Task: estimate the Boltzmann equation in r²SCAN+U result for Gd₂MoO₆ (#15).
Answer: share of the lattice thermal conductivity that is tunnelling between modes at 300 K by the Boltzmann equation in r2SCAN+U 19.55 % and mean width of the phonons, as a share of their frequency, in r2SCAN+U at 300 K 2.4 %

Task: estimate the Boltzmann equation in r²SCAN+U result for Ni₁₅Ti₄O₂₄ (#164).
Answer: share of the lattice thermal conductivity that is tunnelling between modes at 300 K by the Boltzmann equation in r2SCAN+U 4.93 % and mean width of the phonons, as a share of their frequency, at 300 K by the Boltzmann equation in r2SCAN+U 1.36 %